First-principles data

According to r2SCAN ΔSCF on r2SCAN+rVV10 geometries, a C atom (in C10H18HfNO; bonded to H, O and 2 C) of the adsorbed product of the step O-Hf(C5H5)(NMe2)2* + iPrOH → O-Hf(C5H5)(NMe2)(OiPr)* + HNMe2 (earlier: HfCp(NMe2)3 binds at O-H and loses NMe2 as HNMe2) on OH-terminated α-cristobalite SiO<sub>2</sub>(101) bearing 4.9 single Si–OH groups per square nanometer (surface coverage 0.61 nm⁻²) (remark: not checked against measurements; the product may have lower forms) has a core-level C 1s binding-energy shift (relative to C bonded to H, O and 2 C in gaseous iPrOH) of -0.37 eV, an initial-state part of the C 1s shift (relative to C bonded to H, O and 2 C in gaseous iPrOH) of 0.68 eV and a final-state (screening) part of the C 1s shift (relative to C bonded to H, O and 2 C in gaseous iPrOH) of -1.05 eV.